Computed values

At the TM level, RuCo6Ag3 in P3m1 (+3.6% uniaxial strain along [1-100]) shows a net moment of 0.97 μB/atom.
According to hybrid DFT (HSE06), Mn6Te5S in R3 has a net moment of 0.00 μB/atom.
According to TM, NiGaSn2O6 in R3 has a net moment of 0.16 μB/atom.
According to hybrid DFT (HSE06), Hf3NbFe4 in P4/mmm has a net moment of 0.19 μB/atom.
According to DFT (LDA), gamma′-tetracobalt nitride has a net moment of 1.18 μB/atom.
According to vdW-DF2, FeCo3Ni4 in Immm has a net moment of 1.26 μB/atom.
At the rSCAN level, HfCrRuAl in F-43m (+1.6% (111) biaxial strain) shows a net moment of 0.75 μB/atom.
According to r2SCAN+SOC, Mo2Mn in I4/mmm (remark: not the ground state) has a net moment of 0.75 μB/atom.
According to DFT-PBEsol, NpNi2Ge2 in P4/mmm (+0.5% axial strain in the [001] direction) has a net moment of 0.00 μB/atom.
According to DFT-PBEsol, RuF2I2 in Cmmm (remark: not the ground state) has a net moment of 0.04 μB/atom.
According to MGGAC, ErIrSi3 in I4mm (-1.6% axial strain in the [001] direction) has a net moment of 0.53 μB/atom.
According to r2SCAN0, MnBiO4 in I4_1/amd (up-down-up-down spin configuration) has a net moment of 0.00 μB/atom.